Within DFT (PBEsol), Pb segregated at the Σ9 (114)[11̄0] symmetric tilt grain boundary in bcc Mo (1 solute atom per 0.84 nm²) (remark: only its sign in r2SCAN was checked against measurements) is found to have a Rice-Wang change in the work of separation per solute atom (negative if embrittling) (solute at its most stable site on either fracture surface) of -2.20 eV.